LaScGe2O7 in No. 5 / DFT (PBEsol) / formation energy -2.62 eV per atom
MgP2 in I4122 / DFT (PBEsol) / formation energy -0.38 eV per atom
Sc2AlGaN4 in No. 12 / PET-MAD-S 1.6 (machine-learned potential) / formation energy -1.49 eV per atom
calcium hafnium oxide in No. 63 / r²SCAN+D3(BJ) / formation energy -3.65 eV per atom [experimental value: CaHfO3 (Pnma): formation enthalpy = -433 kcal/mol (298 K)]
InSnI2Br in No. 8 / DFT (LDA) (remark: doubtful: it relaxed to a cell whose proportions differ from the given one's by over 8%) / formation energy -0.92 eV per atom
ZnGaAsS in No. 160 / DFT (r2SCAN) / formation energy -0.69 eV per atom
Pb5SSe3Te in No. 107 / vdW-DF-cx / formation energy -0.59 eV per atom
MnAlTe in No. 216 / TM (remark: not the ground state) / formation energy 0.54 eV per atom
LiLaCoAl2 in No. 123 / SevenNet-l3i5 (machine-learned potential) / formation energy -0.25 eV per atom
Ge4S2SeTe in No. 8 / MACE-MPA-0 (machine-learned potential) / formation energy -0.17 eV per atom
CdMnSn in P4/nmm / rVV10 (remark: not the ground state) / formation energy 0.17 eV per atom
InHI in No. 71 / DFT (r2SCAN) (remark: doubtful: it relaxed to a cell whose proportions differ from the given one's by over 8%) / formation energy -0.40 eV per atom
NaLiMgSe2 in I-4m2 / hybrid DFT (HSE06) / formation energy -1.28 eV per atom
Li2TlAsBr6 in R-3 / hybrid DFT (HSE06) / formation energy -1.08 eV per atom
FeCo2In2Ga2 in Fmmm / DFT (LDA) (remark: doubtful: it includes the strain energy of another functional's geometry) / formation energy -0.03 eV per atom
ReFeB2 in No. 38 / DFT (r2SCAN) / formation energy -0.21 eV per atom
Sc3Pb in No. 194 / DFT (r2SCAN) / formation energy -0.35 eV per atom
Co2NiZnN in No. 123 / DFT (LDA) (remark: doubtful: it includes the strain energy of another functional's geometry) / formation energy -0.25 eV per atom
SnMoTe4 in Cm / rVV10 / formation energy 0.00 eV per atom
MoAu8 in No. 139 / hybrid DFT (HSE06) / formation energy 0.15 eV per atom
lanthanum orthoantimonate in No. 88 / MS-B86bl / formation energy -2.23 eV per atom
CaLa2Zn3 in No. 123 / DFT (r2SCAN) / formation energy -0.30 eV per atom
KNaZn2Sb2 in No. 164 / PET-OMAD-S+D3(BJ) (machine-learned potential) / formation energy -0.30 eV per atom
ScZrZn2 in No. 225 / MACE-MPA-0 (machine-learned potential) / formation energy -0.31 eV per atom